HSE06 hybrid DFT run on Rb2TeCl4Br2 (I4/mmm) finished: density = 3.308 g/cm3, ⟨dNN⟩ = 2.842 Å, length of lattice vector a = 7.515 Å, cell parameter along the c axis = 10.67 Å, average distance from the Rb site to its 12 nearest neighbors = 3.764 Å
AM05 run on Ti2CrCoPt2Al2 (Pmmm) finished: density of states within about 0.2 eV of the Fermi energy = 0.478 states/eV per atom, spin polarization near the Fermi level = 6.92 %, largest single-site spin moment (m_max) = 0.531 μ_B
DFT (PBEsol) run on CdHg3S3Se (Amm2) finished: average volume per atom = 26.2 Å3/atom
HSE06 hybrid DFT run on CaSnZn2O4 (P2/m) finished: calculated E_gap = 1.07 eV